Within HSE06 ΔSCF on r2SCAN+rVV10 geometries, a surface Ga atom (bonded to 3 As, and to O of the adsorbate; 0.5 Å below the adsorbate-free surface's top heavy atom) beside intact adsorbed HCOOH on bare GaAs(110) (coverage 0.74 per nm²) (remark: its lab check passed, but had no case like this) is found to have a Ga 2p3/2 binding energy shift relative to the substrate peak of 0.22 eV.
Within r2SCAN ΔSCF on r2SCAN+rVV10 geometries, a surface Ga atom (bonded to H and 3 N; 0.2 Å above the adsorbate-free surface's top heavy atom) beside the adsorbed product of the step H2 → H* + H* (H2 dissociates at a bond to H) on clean (10-10) surface of GaN (adsorbate coverage of 1.01 per nm²) (remark: its lab check passed, but had no case like this; the product may have lower forms) is found to have a Ga 2p3/2 binding energy shift relative to the substrate peak of 0.28 eV, an initial-state Ga 2p3/2 chemical shift referenced to the substrate signal of 0.06 eV and a Ga 2p3/2 core-level shift from the substrate line (final-state part only) of 0.22 eV.
A surface Ga atom (bonded to 3 As, and to S of the adsorbate; 0.6 Å below the adsorbate-free surface's top heavy atom) beside intact adsorbed EtSH on clean (110) surface of In0.5Ga0.5As (adsorbate coverage of 0.69 per nm²) was studied in r2SCAN ΔSCF on r2SCAN+rVV10 geometries (remark: its lab check passed, but had no case like this; the alloy is an ordered stand-in), where its Ga 2p3/2 binding energy shift relative to the substrate peak equals 0.06 eV, its initial-state Ga 2p3/2 chemical shift referenced to the substrate signal equals -0.16 eV and its Ga 2p3/2 core-level shift from the substrate line (final-state part only) equals 0.22 eV.
Within PBEsol ΔSCF on r2SCAN+rVV10 geometries, a surface Ga atom (bonded to 3 O, and to C of the adsorbate; 0.1 Å above the adsorbate-free surface's top heavy atom) beside reacted GaEt3 (split into C4H10Ga (on O) and C2H5 (on Ga)) on clean (010) surface of β-Ga2O3 (adsorbate coverage of 0.73 per nm²) (remark: its lab check passed, but had no case like this; the surface is metastable, as it has a lower form; other products may be lower) is found to have a Ga 2p3/2 binding energy shift relative to the substrate peak of -0.39 eV.